Calculated properties

DFT (r2SCAN) gives Mo<sub>3</sub>BN<sub>5</sub> (space group P1, #1) (remark: the magnetic order is undecided) a magnetic moment per atom of 0.04 Bohr magnetons per atom.
DFT (r2SCAN) predicts that Mn2Co (space group I4/mmm) has a magnetic moment per atom of 0.00 Bohr magnetons per atom.
DFT (r2SCAN) gives TiTa2NbFe8Sn4 (space group P4/mmm) a magnetic moment per atom of 0.00 Bohr magnetons per atom.
DFT (r2SCAN) predicts that Ti<sub>2</sub>MoN<sub>4</sub> (space group P6<sub>3</sub>/mmc, #194) has a magnetic moment per atom of 0.00 Bohr magnetons per atom.
DFT (r2SCAN) gives Ca<sub>3</sub>Ru (space group R-3c, #167) a magnetic moment per atom of 0.10 Bohr magnetons per atom.
r2SCAN+rVV10 gives La<sub>2</sub>Th<sub>3</sub> (space group Immm, #71) a magnetic moment per atom of 0.00 Bohr magnetons per atom.
DFT (r2SCAN) gives Bi<sub>4</sub>IrO<sub>9</sub> (space group P1, #1) a magnetic moment per atom of 0.00 Bohr magnetons per atom.
r2SCAN+rVV10 predicts that CsCuTe<sub>4</sub> (space group P2<sub>1</sub>2<sub>1</sub>2<sub>1</sub>, #19) has a magnetic moment per atom of 0.00 Bohr magnetons per atom.
r2SCAN+rVV10 gives Cu<sub>2</sub>Se<sub>3</sub> (space group Pnnm, #58) a magnetic moment per atom of 0.00 Bohr magnetons per atom.
DFT (r2SCAN) predicts that Li4CaTeI4 (space group P3m1) has a magnetic moment per atom of 0.00 Bohr magnetons per atom.
DFT (r2SCAN) predicts that MgTiCo₂B₈ (space group Amm2, orthorhombic) has a magnetic moment per atom of 0.00 Bohr magnetons per atom.
DFT (r2SCAN) gives Sr6Ge (space group Cmmm) a magnetic moment per atom of 0.30 Bohr magnetons per atom.
r2SCAN+rVV10 predicts that HfNiAs2 (space group Pnma) has a magnetic moment per atom of 0.00 Bohr magnetons per atom.
DFT (r2SCAN) predicts that NbVO<sub>5</sub> (space group Pnma, #62) has a magnetic moment per atom of 0.00 Bohr magnetons per atom.
r2SCAN+rVV10 gives SrAg<sub>3</sub>GaSe<sub>4</sub> (space group Pca2<sub>1</sub>, #29) a magnetic moment per atom of 0.00 Bohr magnetons per atom.
r2SCAN+U gives CoRuO<sub>2</sub>(BO<sub>3</sub>) (space group Cc, #9) a magnetic moment per atom of 0.00 Bohr magnetons per atom.